{"compound": "LaSi2NbO8(1 0 0) slab", "space_group": "I-4m2", "system": "3.5 Å film", "method": "PBE0@PBE", "CBM depth below vacuum [eV]": 4.1}